Calculated properties

Eliashberg theory (on r²SCAN's linear response, with PBEsol's spin-orbit correction) predicts that thorium iridium boride (Th2Ir6B) in No. 225 has a r2SCAN electronic specific heat coefficient γ, including any spin-orbit correction of 18.68 mJ/(mol K²), an anisotropic Eliashberg Tc (r2SCAN, with any spin-orbit correction) of 0.5 K, a λep (r2SCAN, with any SOC correction) of 0.42, a r2SCAN superconducting transition temperature from isotropic Eliashberg theory including any spin-orbit correction of 0.4 K, a defect-free London length λL calculated with r2SCAN, including the spin-orbit correction if any of 52 nm and a clean-limit coherence length (r2SCAN, with any SOC correction) of 1110 nm. r²SCAN+rVV10 predicts that zinc beryllium oxide (Zn2BeO3) in No. 36 has a density of 5.33 g/cc, a decomposition energy ΔEd (compound minus competing phases) of 17 meV per atom and a cohesive energy (E_coh) of 4.73 eV atom⁻¹. HSE06 predicts that titanium tin oxide (TiSn4O10) in No. 136 has a magnetic moment per atom of 0.00 Bohr magnetons per atom. Boltzmann equation in r²SCAN+U, with V's mass set to 146 gives gallium vanadium oxide (Ga2VO4) in No. 91 (temperature: 300, mass of: V, mass: 146.0) (remark: without scattering by spins) a b-axis κL at 300 K (r2SCAN+U, phonon BTE, one element's mass altered) of 26.85 W/m-K and a κph ∥ c (300 K, phonon BTE, r2SCAN+U, mass of one atomic species changed) of 27.22 W/m-K. r²SCAN+rVV10 predicts that a (001)-oriented Mg4RbAs2P surface in No. 123 (remark: may be polar) has a surface formation energy of 0.88 J/m2. Boltzmann equation in r²SCAN gives ZnBaOS in No. 63 a fractional contribution of intermode tunnelling to κph at T = 300 K from the phonon Boltzmann equation in r2SCAN of 4.82 %, a highest-to-lowest directional ratio of lattice thermal conductivity κl at 300 K obtained by solving the BTE with r2SCAN force constants of 1.60, a r2SCAN phonon thermal conductivity κph in the direction of poorest heat conduction at 300 K of 2.56 W/m-K, a mean ratio of phonon line width to phonon frequency at 300 K (DFT-BTE, r2SCAN) of 3.14 % and a directionally averaged lattice thermal conductivity κL at 300 K from the r2SCAN phonon BTE of 3.33 W/m-K. r²SCAN+U predicts that thallium molybdenum fluoride (Tl2MoF5) in No. 15 has a modulus of elasticity in shear of 10 GPa and a modulus of elasticity in tension of 26 GPa. Boltzmann equation in r²SCAN, with S's mass set to 127.6 gives CdCu2SiTe2S2 in No. 5 (temperature: 300, mass of: S, mass: 127.6) an average lattice thermal conductivity at 300 K (BTE, r2SCAN) with the atomic mass of one element changed of 3.38 W/m-K, a phonon thermal conductivity κph in the highest-κ direction at 300 K, from the Boltzmann equation with r2SCAN and a modified mass for one element of 3.73 W/m-K, a lowest directional κL at 300 K (r2SCAN, phonon BTE, mass of one element altered) of 2.93 W/m-K, a κL,max/κL,min at 300 K (r²SCAN, BTE, mass of one element modified) of 1.27, a direction-averaged κL at 300 K without isotope scattering (r2SCAN phonon BTE, modified atomic mass for one element) of 3.41 W/m-K and a mean phonon Γ/ω at 300 K (r2SCAN BTE, atomic mass of one species altered) of 2.09 %. r²SCAN predicts that hafnium titanium nitride (HfTi2N) in No. 12 has a formation enthalpy of -1.04 eV atom⁻¹. r²SCAN gives rubidium nickel fluoride (Rb2NiF6) in No. 225 a modulus of elasticity in shear of 10 GPa and a modulus of elasticity in tension of 27 GPa. HSE06 gives AgBC4N4 in P-43m a calculated smallest valence-to-conduction band separation at the same k-point of 6.04 eV and a calculated band gap with SOC of 5.79 eV. r²SCAN+rVV10 predicts that neodymium molybdenum telluride (NdMo6Te8) in No. 148 has an intraband plasma frequency maximised over crystal directions of 1.48 eV and a difference between the maximum and minimum plasma frequencies of 0.32 eV. Boltzmann equation in r²SCAN gives AlSiCN in No. 156 a fractional contribution of intermode tunnelling to κph at T = 300 K from the phonon Boltzmann equation in r2SCAN of 0.02 %, a highest-to-lowest directional ratio of lattice thermal conductivity κl at 300 K obtained by solving the BTE with r2SCAN force constants of 1.44, a minimum principal component of κph(300 K) from the BTE at the r²SCAN level of 231.84 W/m-K, a mean ratio of phonon line width to phonon frequency at 300 K (DFT-BTE, r2SCAN) of 0.19 % and a directionally averaged lattice contribution to the thermal conductivity at 300 K (DFT, r2SCAN) of 300.16 W/m-K. r²SCAN predicts that calcium lead selenide (Ca3PbSe4) in No. 47 has a modulus of elasticity in shear of 33 GPa and a modulus of elasticity in tension of 82 GPa. r²SCAN+U+rVV10 predicts that TiCl2F in Immm has a bulk modulus B of 33 GPa. r²SCAN+rVV10 predicts that gallium aluminum telluride (GaAl2Te3) in No. 12 has a frequency of the most intense infrared-active mode of 260 cm^-1, an IR intensity of the strongest mode of 341 km/mol per formula unit, a total IR intensity per unit volume of 5.25 km/mol per Å³, a ratio of strongest-line to total infrared intensity (I_max/I_tot) of 35 % and a frequency of the highest optical mode at q = 0 neglecting LO–TO splitting of 422 cm^-1.